First-principles data

Compound; Space group; System; Theory; Result
Hf2LaKO6; P4/mmm; -; PBEsol; "density 7.717 g/cm³; mean distance to the nearest neighbour 2.197 Å; lattice constant a 4.064 Å; lattice constant c 8.221 Å; mean distance from Hf to its 6 nearest neighbours 2.053 Å"
SnVSe4; P-3m1; -; PBE; net magnetic moment 0.2 μB per atom
TiNbN2; P-3m1; -; PBE; "density 6.718 g/cm³; mean distance to the nearest neighbour 2.174 Å; lattice constant a 2.942 Å; lattice constant c 5.566 Å; mean distance from Ti to its 6 nearest neighbours 2.151 Å"
BST 50/50; P4mm; 1/1 superlattice; PET-MAD-S 1.6 (machine-learned potential); volume 12 Å³ per atom